Calculated properties

dicobalt silicate [Imma]
functional: r²SCAN+U
mean Bader charge on cobalt atoms: 1.41 e
mean Bader charge on silicon atoms: 3.30 e
mean Bader charge on oxygen atoms: -1.53 e

TiNi12Sn3 [P4/mmm]
functional: r2SCAN
width of the hyperbolic region: 0.00 eV
average interband contribution to Im(ε) in the 800–2500 nm range: 63